Simulation summary

DFT (r2SCAN) run on PdSbTe [P213, #198] finished: shear modulus = 35 GPa, Young's modulus = 93 GPa
DFT (r2SCAN) run on Th2Ni2Hg [P4/mbm] finished: shear modulus = 33 GPa, Young's modulus = 91 GPa
r2SCAN+rVV10 run on Ca2Mg3Al [R-3m, #166] finished: shear modulus = 27 GPa, Young's modulus = 64 GPa
DFT (r2SCAN) run on Sc5C2Cl9 [P-1, #2] finished: shear modulus = 16 GPa, Young's modulus = 42 GPa